Within DFT (r2SCAN), a Ga atom (bonded to 4 O at 1.83 to 1.93 Å) in amorphous InGaZnO4 of low density (5.53 g/cm³) (defect-free, quenched sample 5) (remark: such values missed their lab check; a learned potential made the glass) is found to have a quadrupole coupling C_Q of ⁷¹Ga of 14.8 MHz and a field-gradient asymmetry η of 0.53.
Within r²SCAN + Landauer transport, the junction with 11.9 Cl atoms per nm² sandwiched between (001)-oriented C54 TiSi$_{2}$ electrodes (listed from the bottom up, close-packed rows parallel, with a the shortest axis and c the longest) (remark: this method missed its lab check on sharp joins of pure metals; an idealized interface; a lower structure may exist) is found to have a specific resistance of 85.4 fΩ m², a mean electron reflection probability of 97.9 % and a Landauer conductance per area of 0.01146 ×10¹⁵ S/m².
The reaction N-H* + MoCl5 → N-MoCl4* + HCl at a full inhibitor layer of butanoic acid (bound by nPrCOOH + NH2* → C4H7O2* + NH3; 4.3 per nm²) on amorphous Si$_{3}$N$_{4}$ film surface with NH$_{2}$ and NH site densities of 4.3 and 4.3 nm⁻², respectively (1.16 nm² cell) was studied in optB88-vdW//r²SCAN+rVV10 (remark: not checked against measurements; from a constrained structure, not a true saddle; its edge-sharing tetrahedra may be unusually reactive; one patch of a glass that a learned potential made; the slab has a lower form), where its transition-state energy (relative to the separated reactants) equals 1.09 eV and its shift of the transition-state energy by the inhibitor (inhibited less uninhibited surface, each at its best site) equals 2.11 eV.
Within DFT-LDA, polar orthorhombic (Pca21) ZrO2 with Mg on 3.12% of the cation sites and compensating vacancies on 1.56% of the O sites ((111) film at +2% biaxial strain, one quasi-random Zr31MgO63 cell, single domain, axis 1 the long one and 3 along the polarization as counted from fluorite) (remark: not checked against measurements) is found to have an elastic constant C44 of 66 GPa, an elastic constant C55 of 59 GPa and an elastic constant C66 of 95 GPa.
Within RPBE, P on Sc's site in L12 Al3Sc in Pm-3m (remark: not checked against measurements) is found to have a relaxation volume of 4.3 Å³, a slope of the formation energy with tensile biaxial strain in the (001) plane (minimum over orientations) of -72 meV/%, a slope of the formation energy with tensile biaxial strain in the (001) plane (maximum over orientations) of -17 meV/%, a slope of the formation energy with tensile strain under uniaxial stress along [100] (minimum over orientations) of -30 meV/% and a slope of the formation energy with tensile strain under uniaxial stress along [100] (maximum over orientations) of 16 meV/%.
Within DFT (r2SCAN), wurtzite GaN with Ca on 12.5% of the cation sites and Ti on 12.5% of the cation sites (stress-free, one quasi-random Ga36Ca6Ti6N48 cell) (remark: the same calculation in r2SCAN+rVV10 missed its lab check) is found to have an optical permittivity perpendicular to c of 5.88 and an optical permittivity along c of 6.07.
Within DFT (r2SCAN), the N$_\text{i}$–N$_\text{i}$ pair in baddeleyite-type HfO$_{2}$ (charge -2, at a 3-fold site of O, C1 symmetry, atom: one of the defect's two N, with 1 N and 3 Hf as neighbours) is found to have an on-site force constant (stiffest axis, with all other atoms held) of 67.2 eV/Å², an on-site force constant (middle axis, with all other atoms held) of 23.6 eV/Å² and an on-site force constant (softest axis, with all other atoms held) of 12.6 eV/Å².
One He atom in reduced-density amorphous SiO$_{2}$ (at one cell's lowest site, centred 3.08 Å from the nearest atom of the undisturbed glass, closest contact He to O 3.09 Å) was studied in r²SCAN+rVV10 (remark: not checked against measurements; the glass is a bond-switching model), where its solution energy (from the free gas, negative if bound) equals -0.03 eV and its zero-point correction to the solution energy equals 0.01 eV.
the gas-phase reaction WF6 → WF5 + F was studied in ωB97M-V//PBE0-D3(BJ) (remark: may be wrong, to judge by measurements), where its bond dissociation enthalpy at 298 K equals 477.9 kJ/mol, its Gibbs energy of reaction at 298 K and 1 bar equals 425 kJ/mol, its Gibbs energy of reaction at 500 K and 1 bar equals 389 kJ/mol and its Gibbs energy of reaction at 700 K and 1 bar equals 354 kJ/mol.
a layer of surface-bound CH$_{3}$ on (021)-oriented ZrSi$_{2}$ with silicon termination (unit cell with c < a < b) (0.92 nm² cell) was studied in rev-vdW-DF2 (remark: not checked against measurements; the surface itself rearranges), where its mean adsorption energy per adsorbate (negative if bound) (8.7 per nm²) equals -2.17 eV.
Within ωB97M-V//ωB97X-D3(BJ), the dissociation of ZnFCl into ZnCl and F in the gas phase (remark: not checked against measurements) is found to have a bond dissociation energy at 0 K of 5.16 eV.
Rh(C$_{2}$H$_{4}$)$_{2}$(acac)* → Rh(C$_{2}$H$_{4}$)$_{2}$* + acac* on Rh(111) (acac: acetylacetonate) was studied in harmonic transition-state theory on RPBE//rev-vdW-DF2 (remark: it probably has a faster way to split), where its log10 of the backward rate constant in s⁻¹ (300 °C, per site at unit coverages) equals 6.9 and its log10 of the reaction probability per collision from the gas (300 °C) equals -13.6.